Computed values

A pair made of substitutional Te and substitutional Au in diamond cubic Si (M$_{tot}$ = 2 μ_B at q = +1, M$_{tot}$ = 1 μ_B at q = 0) was studied in r2SCAN (remark: the spin is unsure; the carrier changes its orbital on the way; a real capture probably passes through an excited state; such barriers missed their lab check, and real ones can be far lower), where its Marcus barrier for electron capture in charge state +1 equals 0.27 eV and its Marcus barrier height for hole trapping at the defect with charge 0 equals 0.06 eV.
Within HSE06, Mn at the Hf position in monoclinic HfO$_2$ (space group P2$_1$/c, monoclinic) (M$_{tot}$ = 3 μ_B at q = 0, M$_{tot}$ = 4 μ_B at q = -1) (remark: such barriers missed their lab check, and real ones can be far lower) is found to have a Marcus barrier for electron capture in charge state 0 of 1.21 eV.